Computed values

La2Ir5Cu5 [Pmmm, orthorhombic] was studied in DFT-r2SCAN, where its volume equals 16 Å³/atom.